| crystal | symmetry | method | net magnetic moment μ [μB/atom] |
|---|---|---|---|
| triclinic LiHgB3O6 | P-1 | HSE06 | 0.00 |
| cubic RaAu | Pm-3m | PBEsol | 0.00 |
| tetragonal ThTiO4 | I4_1/amd | r2SCAN | 0.00 |
| orthorhombic NaInO | Cmcm | r2SCAN | 0.00 |
| SrCa2P2 | P-3m1 | r2SCAN | 0.00 |
| tetragonal CsRh2Si2 | I4/mmm | r2SCAN+rVV10 | 0.00 |
| Rb5Ba2O | I-4m2 | r2SCAN+rVV10 | 0.00 |
| tetragonal LuCo2Ge2 | I4/mmm | r2SCAN | 0.00 |
| trigonal Na7Pd3As2 | P-3m1 | r2SCAN | 0.00 |
| LiZr2RhIn2 | P4/mmm | r2SCAN | 0.11 |
| orthorhombic CsAlGeS4 | I222 | PBEsol | 0.00 |
| rhombohedral Rb2KYF6 | R-3 | r2SCAN | 0.00 |
| trigonal Ta3NbC2S4 | P3m1 | optB86b-vdW | 0.00 |
| tetragonal Cs2CaHfO4 | I-4 | r2SCAN | 0.00 |
| rhombohedral Hf3BN | R-3m | r2SCAN | 0.00 |
| cubic K2ZrWO6 | Fm-3m | r2SCAN | 0.00 |
| Chevrel phase NaMo6S8 | - | PBEsol | 0.00 |
| orthorhombic CsScHf2O6 | Imm2 | r2SCAN | 0.00 |
| InSnSbO6 | Cm | HSE06 | 0.00 |
| stibnite-type Bi2S3 | - | r2SCAN+rVV10 | 0.00 |
| trigonal Tl2BaTe2 | P-3m1 | r2SCAN+rVV10 | 0.00 |
| cubic Cs2NaBi | F-43m | r2SCAN+rVV10 | 0.00 |
| rhombohedral Zn3ScAlO6 | R3m | r2SCAN | 0.00 |
| ReRhPt | Pnma | r2SCAN | 0.00 |